DFT results

Formula; System; Theory; Remark; Result
a-SiO₂ with a surface OH coverage of 4.1 per nm²; "reaction O-H* + Hf(OiPr)4 → O-Hf(OiPr)3* + iPrOH (Hf(OiPr)4 = tetraisopropoxohafnium) at a full inhibitor layer of (dimethylamino)trimethylsilane (bound by SiMe3(NMe2) + H* → SiC3H9* + C2H7N; 2.8 per nm²), less one molecule per cell,, 1.45 nm² supercell"; optB88-vdW//r²SCAN+rVV10; "not checked against measurements; crowded by its periodic images; from a constrained structure, not a true saddle; one patch of a glass that a learned potential made; the slab has a lower form"; ΔE‡ (from the adsorbed state) 0.21 eV
H-Si(111) surface with each top Si atom singly terminated; etch step (*Si)GeH2(OH) + HCl(g) → *SiH + GeH2Cl(OH)(g) (HCl breaking the last Ge-Si back bond), 1.15 nm² surface cell; r²SCAN+rVV10; this method missed its lab check on barriers; "intrinsic activation barrier (referenced to the adsorbed reactants) 1.71 eV; saddle-point energy relative to the separated-reactant asymptote 1.28 eV; reverse activation barrier with respect to the adsorbed final state 1.87 eV"